Calculations on Mg4BeCdTe6 [Cm] with LDA (remark: doubtful: it includes the strain energy of another functional's geometry) yield a formation energy referenced to the P31m phases of Be5CdTe6 and Mg5CdTe6 of 13.51 meV/atom.
With LDA, we obtain for Mg3Be2CdTe6 [Cm, No. 8] (remark: doubtful: it includes the strain energy of another functional's geometry) a formation energy referenced to the P31m phases of Be5CdTe6 and Mg5CdTe6 of 37.73 meV/atom.
With HSE06, we obtain for MgBe4CdTe6 [P3] (remark: doubtful: it includes the strain energy of another functional's geometry) a formation energy referenced to the P31m phases of Be5CdTe6 and Mg5CdTe6 of 43.96 meV/atom.